First-principles data

Cr at the Cu Σ3 (112)[1-10] symmetric tilt GB (fcc), solute coverage of one atom per 0.63 nm² by DFT-r2SCAN (remark: this method missed its lab check) -> lowest segregation energy, referenced to a substitutional site in bulk Cu (negative values favour segregation) -0.18 eV